HISS predicts that near-interfacial oxygen vacancy in the Al2O3/Al0.25Ga0.75N(0001) system (4.8 Å into the amorphous Al2O3 from interface 1, the Ga face, (0001), of Al0.25Ga0.75N against Al2O3, at a site bonded to 3 Al) (remark: one site in one model; a nearby site is lower; a lower state of another sort isn't counted; not converged with the cell's size; a lower structure may be missing; the same calculation in HSE06 missed its lab check) has a transition level above valence band of Al0.25Ga0.75N (+2/+1) of 2.93 eV. RPBE on rescaled r2SCAN geometries predicts that F trapped at a vacancy of Ti in TiN in Fm-3m (remark: not checked against measurements) has a log10 of the vacancies per host atom needed to trap half of the F (100 °C) of -25.8, a log10 of the vacancies per host atom needed to trap half of the F (400 °C) of -14.9 and a log10 of the vacancies per host atom needed to trap half of the F (800 °C) of -9.8. RPBE predicts that C on a Si site at the Σ5 (310)[001] symmetric tilt grain boundary of CaF2-type CoSi2 (one solute atom per 0.89 nm²) (remark: not checked against measurements) has a segregation energy from a substitutional site in bulk CoSi2 (negative if bound) (most stable site) of -1.74 eV. LDA gives monoclinic (P21/c) ZrO2 with Ba on 6.25% of the cation sites and compensating vacancies on 3.12% of the O sites (stress-free, one quasi-random Zr30Ba2O62 cell) (remark: not checked against measurements) an energy relative to the polar Pca21 phase of -14.1 meV per formula unit. r2SCAN predicts that As_Si at a 30° Si-core Shockley partial on the (0001) basal plane of SiC in P6_3mc (4H polytype, Burgers vector 1/3⟨1-100⟩, line along ⟨11-20⟩, glide plane (0001), core structure: glide set, with its core atoms paired along the line, one defect per 12.3 Å of line) (remark: this method missed its lab check in Si) has a binding energy to the dislocation (positive if they attract, charge +1) of 0.81 eV. LAK with a full core hole on r2SCAN geometries predicts that an O atom (neighbours Zn at 1.94 Å (which has 4 O), Zn at 1.96 Å (4 O), In at 2.00 Å (4 O); 3.72 Å from the defect) at an O vacancy (charge 0; the missing O was bonded to 1 In, 1 Ga and 1 Zn; nearest metals Zn at 1.7 Å, In at 1.7 Å, Ga at 2.8 Å, In at 3.1 Å and Ga at 3.3 Å) in low-density a-InGaZnO4 model with ρ = 5.24 g·cm⁻³ (remark: such values missed their lab check; a learned potential made the glass) has a shift of the onset of the O K-edge absorption (relative to the same atom without the defect) of -0.65 eV and a shift of the centroid of the O K-edge absorption (relative to the same atom without the defect) of 0.18 eV. RPBE//rev-vdW-DF2 gives the reaction MoHCp2* → MoCp2* + H* on Mo/N-terminated β-Mo2N(001) (remark: this method puts whole depositions too far uphill) a reaction energy (each species adsorbed separately) of -0.24 eV. PBEsol predicts that the polar Pca2₁ phase of Hf0.5Zr0.5O2 with 12.5 cat.% In and compensating vacancies on 3.12% of O sites (stress-free, one quasi-random Hf14Zr14In4O62 cell) (remark: not checked against measurements) has a mean optical permittivity of 5.23.